## H3PO4-promoted hydrolytic cleavage of the Si–N bond of Si(NHSiH3)(OSiH3)(OH)-NHSiH3 (a cluster representing silicon oxynitride) in water, 3 further explicit waters, etchant at 1 mol/L, associative path
r²SCAN-D4/SMD//B3LYP-D4 results
remark: this method missed its lab check; the change with temperature is unreliable; ωB97M-V's Si-N barriers are far below those from measured etch rates
log10 of the reaction rate per bond in 1/s from the Eyring equation at 80 °C with 1 M etchant: 3.9
log10 of the reaction rate per bond in 1/s from the Eyring equation at 160 °C with 1 M etchant: 3.5

## Ge-Ge bond-breaking attack of OH⁻(aq) on the GeH(GeH3)(OH)-GeH3 cluster model of germanium, 3 further explicit waters, etchant at 1 mol/L, associative path
PBE0-D3(BJ)/SMD//B3LYP-D4 results
remark: this method missed its lab check; the change with temperature is unreliable; ωB97M-V's barriers for Ge and SiGe are far above those from measured etch rates
log10 of the reaction rate per bond in 1/s from the Eyring equation at 80 °C with 1 M etchant: 0.1

## HF attack on Si(OH)F2-CH2SiH3 (a cluster representing SiC or SiCO) in water leading to Si–C cleavage, 3 further explicit waters, etchant at 1 mol/L, associative path
DLPNO-CCSD(T)/CBS//B3LYP-D4 plus ωB97M-V/SMD solvation results
remark: this method missed its lab check; the change with temperature is unreliable
log10 of the reaction rate per bond in 1/s from the Eyring equation at 80 °C with 1 M etchant: -11.7

## H3PO4-assisted Si(NHSiH3)2F-NHSiH3 + H2O reaction (aqueous Si–N cleavage, silicon nitride cluster model), 3 further explicit waters, etchant at 1 mol/L, associative path
PBE0-D3(BJ)/SMD//B3LYP-D4 results
remark: this method missed its lab check; the change with temperature is unreliable; ωB97M-V's Si-N barriers are far below those from measured etch rates
log10 of the reaction rate per bond in 1/s from the Eyring equation at 80 °C with 1 M etchant: 4.0
log10 of the reaction rate per bond in 1/s from the Eyring equation at 160 °C with 1 M etchant: 4.1

## reaction of HF with the Si(OH)2O(SiH2O) ring (a cluster representing strained SiO2) in water that breaks the Si–O bond of Si(OH)2-O, 3 further explicit waters, etchant at 1 mol/L, associative path
r²SCAN-D4/SMD//B3LYP-D4 results
remark: this method missed its lab check; the change with temperature is unreliable
log10 of the reaction rate per bond in 1/s from the Eyring equation at 80 °C with 1 M etchant: 7.9

## aqueous reaction of water with the SiO2 model cluster Si(OSiH3)3-OSiH3 that breaks the Si–O bond, 3 further explicit waters, in pure water, associative path
LC-ωPBE-D3(BJ)/SMD//B3LYP-D4 results
remark: this method missed its lab check; the change with temperature is unreliable
log10 of the pseudo-first-order Eyring rate constant per bond in s⁻¹ at 80 °C in pure water: -1.7
log10 of the pseudo-first-order Eyring rate constant per bond in s⁻¹ at 160 °C in pure water: -1.0

## the aqueous cleavage of the Si-O bond of SiF3-OSi(OH)3 (a cluster model of SiO2) by water (helped by NH3), 3 further explicit waters, etchant at 1 mol/L, associative path
r²SCAN-D4/SMD//B3LYP-D4 results
remark: this method missed its lab check; the change with temperature is unreliable
log10 of the reaction rate per bond in 1/s from the Eyring equation at 80 °C with 1 M etchant: 4.1

## aqueous cleavage of the Si-Si bond of SiH(OSiH3)2-SiH3 (a cluster model of silicon's native oxide) by F⁻, 3 further explicit waters, etchant at 1 mol/L, associative path
DLPNO-CCSD(T)/CBS//B3LYP-D4 plus ωB97M-V/SMD solvation results
remark: this method missed its lab check; the change with temperature is unreliable; B3LYP-D4 and ωB97M-V disagree, so the saddle may be misplaced
log10 of the reaction rate per bond in 1/s from the Eyring equation at 80 °C with 1 M etchant: 1.8

## aqueous cleavage of the Si-O bond of Si(CH2Cl)(OH)2-OSiH3 (a cluster model of a low-k film or a silane's monolayer) by acid hydrolysis with H3O⁺, 3 further explicit waters, etchant at 1 mol/L, associative path
PBE0-D3(BJ)/SMD//B3LYP-D4 results
remark: this method missed its lab check; the change with temperature is unreliable; probably too high, as the hydronium must stay beside the bond
log10 of the reaction rate per bond in 1/s from the Eyring equation at 80 °C with 1 M etchant: -2.6
log10 of the reaction rate per bond in 1/s from the Eyring equation at 160 °C with 1 M etchant: -1.7

## reaction Si(OH)3-OHf(OH)3 + HF (aqueous Si–O cleavage, Hf silicate cluster model), 3 further explicit waters, etchant at 1 mol/L, associative path
LC-ωPBE-D3(BJ)/SMD//B3LYP-D4 results
remark: this method missed its lab check; the change with temperature is unreliable; the metal has fewer neighbors than in many solids, so may react far more easily than its film; the metal may hold too few waters; forms with a further bridge, which can be much lower, were left out
log10 of the reaction rate per bond in 1/s from the Eyring equation at 80 °C with 1 M etchant: 3.5

## wet-etch step in which aqueous HF2⁻ breaks the Si-O bond of the SiO2 cluster model SiF3-OSi(OH)F2, 3 further explicit waters, etchant at 1 mol/L, associative path
ωB97M-V/C-PCM//B3LYP-D4 results
remark: this method missed its lab check; the change with temperature is unreliable
log10 of the reaction rate per bond in 1/s from the Eyring equation at 80 °C with 1 M etchant: 9.3

## the aqueous cleavage of the Si-Cl bond of SiCl2(OH)-Cl by water (helped by HF), 3 further explicit waters, etchant at 1 mol/L, associative path
ωB97M-V/C-PCM//B3LYP-D4 results
remark: this method missed its lab check; the change with temperature is unreliable
log10 of the reaction rate per bond in 1/s from the Eyring equation at 80 °C with 1 M etchant: 3.1

## SiF3–CH3 + F⁻(aq) (Si–C cleavage, low-k OSG cluster model), 3 further explicit waters, etchant at 1 mol/L, associative path
ωB97M-V/C-PCM//B3LYP-D4 results
remark: this method missed its lab check; the change with temperature is unreliable
log10 of the reaction rate per bond in 1/s from the Eyring equation at 80 °C with 1 M etchant: -6.1

## HF-assisted SiF3-NHSiH3 + H2O reaction (aqueous Si–N cleavage, silicon nitride cluster model), 3 further explicit waters, etchant at 1 mol/L, associative path
ωB97M-V/C-PCM//B3LYP-D4 results
remark: this method missed its lab check; the change with temperature is unreliable; another path, with a much lower barrier, may be taken instead; rough, as its top isn't a saddle; ωB97M-V's Si-N barriers are far below those from measured etch rates
log10 of the reaction rate per bond in 1/s from the Eyring equation at 80 °C with 1 M etchant: 6.1

## reaction of H3PO4 with the Si(OH)2O(SiH2O)2 ring (a cluster representing strained SiO2) in water that breaks the Si–O bond of Si(OH)2-O, 3 further explicit waters, etchant at 1 mol/L, associative path
r²SCAN-D4/SMD//B3LYP-D4 results
remark: this method missed its lab check; the change with temperature is unreliable
log10 of the reaction rate per bond in 1/s from the Eyring equation at 80 °C with 1 M etchant: 1.6
log10 of the reaction rate per bond in 1/s from the Eyring equation at 160 °C with 1 M etchant: 1.6

## the aqueous cleavage of the Si-O bond of Si(OH)3-OHf(OH)3 (a cluster model of a silicate of Hf) by OH⁻, 3 further explicit waters, etchant at 1 mol/L, associative path
PBE0-D3(BJ)/SMD//B3LYP-D4 results
remark: this method missed its lab check; the change with temperature is unreliable; the metal has fewer neighbors than in many solids, so may react far more easily than its film; the metal may hold too few waters; forms with a further bridge, which can be much lower, were left out
log10 of the reaction rate per bond in 1/s from the Eyring equation at 80 °C with 1 M etchant: 0.3

## the aqueous cleavage of the Si-N bond of Si(NH2)(OH)2-NH2 (a cluster model of silicon nitride) by F⁻, 3 further explicit waters, etchant at 1 mol/L, associative path
ωB97M-V/C-PCM//B3LYP-D4 results
remark: this method missed its lab check; the change with temperature is unreliable; ωB97M-V's Si-N barriers are far below those from measured etch rates
log10 of the reaction rate per bond in 1/s from the Eyring equation at 80 °C with 1 M etchant: 2.5

## wet chemical oxidation of the Si-Si bond of SiH(SiH3)(OH)-SiH3 (Si cluster model) with aqueous H2O2, 3 further explicit waters, etchant at 1 mol/L, one-step oxidation
PBE0-D3(BJ)/SMD//B3LYP-D4 results
remark: this method missed its lab check; the change with temperature is unreliable; a lower path may exist
log10 of the reaction rate per bond in 1/s from the Eyring equation at 80 °C with 1 M etchant: -2.8

## the aqueous cleavage of the Si-C bond of Si(OH)F2-CH2SiH3 (a cluster model of SiC or SiCO) by water, 3 further explicit waters, in pure water, associative path
PBE0-D3(BJ)/SMD//B3LYP-D4 results
remark: this method missed its lab check; the change with temperature is unreliable
log10 of the pseudo-first-order Eyring rate constant per bond in s⁻¹ at 80 °C in pure water: -12.0
log10 of the pseudo-first-order Eyring rate constant per bond in s⁻¹ at 160 °C in pure water: -9.0

## aqueous cleavage of the Ga-O bond of Ga(OH)2(H2O)-OIn(OH)2(H2O) (a cluster model of an oxide of In, Ga, Zn or Sn, such as IGZO or ITO) by HF2⁻, 3 further explicit waters, etchant at 1 mol/L, a path on which the metal first binds the new group
r²SCAN-D4/SMD//B3LYP-D4 results
remark: this method missed its lab check; the change with temperature is unreliable; rough, as its top isn't a saddle; the metal has fewer neighbors than in many solids, so may react far more easily than its film; the metal may hold too few waters; ωB97M-V's barriers on metals are below measured ones; forms with a further bridge, which can be much lower, were left out
log10 of the reaction rate per bond in 1/s from the Eyring equation at 80 °C with 1 M etchant: 9.7

## aqueous reaction of water with the SiCN model cluster Si(NH2)3-N(CH3)SiH3 that breaks the Si–N bond, 3 further explicit waters, in pure water, associative path
ωB97M-V/C-PCM//B3LYP-D4 results
remark: this method missed its lab check; the change with temperature is unreliable; probably overstates the barrier, as another protonated group would leave first; ωB97M-V's Si-N barriers are far below those from measured etch rates
log10 of the pseudo-first-order Eyring rate constant per bond in s⁻¹ at 80 °C in pure water: -2.0
log10 of the pseudo-first-order Eyring rate constant per bond in s⁻¹ at 160 °C in pure water: -0.9

## Sn–O bond cleavage in Sn(OH)3-OSn(OH)3 (SnO2 cluster model) by acetic acid in aqueous solution, 3 further explicit waters, etchant at 1 mol/L, a path on which the metal first binds the new group
r²SCAN-D4/SMD//B3LYP-D4 results
remark: this method missed its lab check; the change with temperature is unreliable; the metal has fewer neighbors than in many solids, so may react far more easily than its film; the metal may hold too few waters; ωB97M-V's barriers on metals are below measured ones; forms with a further bridge, which can be much lower, were left out
log10 of the reaction rate per bond in 1/s from the Eyring equation at 80 °C with 1 M etchant: 6.1

## Si-Si scission by HF(aq) (Si model cluster: Si(SiH3)(OH)F-SiH3), 3 further explicit waters, etchant at 1 mol/L, associative path
LC-ωPBE-D3(BJ)/SMD//B3LYP-D4 results
remark: this method missed its lab check; the change with temperature is unreliable
log10 of the reaction rate per bond in 1/s from the Eyring equation at 80 °C with 1 M etchant: -2.0

## aqueous oxidation of the Si-As bond of SiH2(OH)-AsH2 (a cluster model of arsenic-doped silicon) by peracetic acid, 3 further explicit waters, etchant at 1 mol/L, multistep oxidation
PBE0-D3(BJ)/SMD//B3LYP-D4 results
remark: this method missed its lab check; the change with temperature is unreliable; B3LYP-D4 and ωB97M-V disagree, so the saddle may be misplaced
log10 of the reaction rate per bond in 1/s from the Eyring equation at 80 °C with 1 M etchant: 0.7